Computed values

B_i (q = 0) in Cu2Fe2La3Si4 [Immm] (33-atom supercell, elemental reference states) was studied in r2SCAN+rVV10 (remark: doubtful: it includes the strain energy of another functional's geometry), where its formation energy equals 1.54 eV.